DFT results

We ran r2SCAN on Ca2ScNpN4 (P2/m) and found that its electron occupation of the 3d subshell per scandium atom is 1.3, its mean energy of the filled scandium 3d states measured from the valence band edge is -3.09 eV, its electron occupation of the 6d subshell per neptunium atom is 1.9, its mean energy of the filled neptunium 6d states measured from the valence band edge is -3.73 eV, its electron occupation of the 5f subshell per neptunium atom is 3.8 and its mean energy of the filled neptunium 5f states measured from the valence band edge is -1.67 eV.